## Zr2AlO5 in Cmcm
r2SCAN meta-GGA results
average volume per atom: 13 Å³/atom